crystal  case  method  remark  per-cell infrared absorption intensity summed over x and y in the surface plane [km/mol]
Si(100)-(2×1) with the dangling bond of each dimer atom saturated by H  band of the C-C stretch of CH3 bonded to C (mixed with the C-C stretch of CH2 bonded to C and Si; one mode per cell) at the reacting site after the step Si-H* + Si(nPr)Cl3 → Si-Si(nPr)Cl2* + HCl, 1.2 nm² surface cell  GGA-PBEsol  not checked against measurements; the product may have lower forms; rough, from few k-points  3.3